Al2 La6 S14 Si1 (space group No. 143) / r²SCAN / electron effective mass 1.10 mₑ
Cl6 F1 Li4 V1 (space group No. 160) / r2SCAN+U / electron effective mass 8.40 mₑ
Li1 O6 Sb1 Te1 (space group No. 163) / r²SCAN / electron effective mass 0.45 mₑ
Al1 Na1 P2 Rb2 (space group No. 72) / r2SCAN+rVV10 / electron effective mass 0.24 mₑ
Ba3SrCo4O12 (space group Pm) / r2SCAN+U / electron effective mass 38.00 mₑ
F11 O1 V4 (space group No. 1) / r2SCAN+U / electron effective mass 34.00 mₑ
KAgTcCl6 (space group P-31c) / r2SCAN+rVV10 / electron effective mass 9.80 mₑ
Ag1 O6 Ti1 W1 (space group No. 15) / r²SCAN / electron effective mass 2.10 mₑ
Br6 Cs1 Np1 (space group No. 15) / r2SCAN+rVV10 / electron effective mass 3.90 mₑ
C6H6N2O2 (space group No. 14) / r2SCAN+rVV10 / electron effective mass 1.50 mₑ
Li3 Mn1 O6 Pt1 (space group No. 5) / r²SCAN / electron effective mass 4.80 mₑ
KBa3TaO6 (space group R-3c) / r²SCAN / electron effective mass 1.30 mₑ